| formula | symmetry | functional | remark | result |
|---|---|---|---|---|
| hexagonal Zr5CuIn3 | P-62m, no. 189 | r2SCAN meta-GGA | metallic, and in good metals electrons carry most of the heat | K/μ 2.09; longitudinal sound velocity 4.82 km s⁻¹; shear-wave speed cs 2.61 km s⁻¹; average speed of sound 2.91 km s⁻¹; θD 312 K; minimum phonon thermal conductivity 0.72 W/mK |
| Sc5Sb4Te | I4/m | r²SCAN+rVV10 | - | G-modulus 44.1 GPa; modulus of elasticity in tension 110 GPa; Poisson's ratio 0.25; mass density 5.55 g cm⁻³; bulk modulus under hydrostatic loading 72.4 GPa; universal anisotropy index A^U 0.91 |
| orthorhombic Ce2OsN3 | Immm, no. 71 | r2SCAN meta-GGA | - | reflectance at 450 nm 30 %; reflectance at 550 nm 49 %; reflectance at 633 nm 59 %; reflectance at 650 nm 60 % |
| cubic K2NaCo(NO2)6 | Fm-3, no. 202 | r²SCAN+U | - | G-modulus 18.3 GPa; modulus of elasticity in tension 45.9 GPa; Poisson's ratio 0.26; mass density 2.74 g cm⁻³; bulk modulus under hydrostatic loading 31.3 GPa; universal anisotropy index A^U 0.01 |